compound, theory, remark, terrace hopping rate per path at 25 °C [s⁻¹], terrace hopping rate per path at 100 °C [s⁻¹]
"single gold adatom at the B-type step edge, with its triangular microfacet, on palladium (111)", transition-state theory on PBEsol, the same calculation in r2SCAN+rVV10 missed its lab check on barriers; the program warned about an electronic state, 1.1e+10, 2.9e+10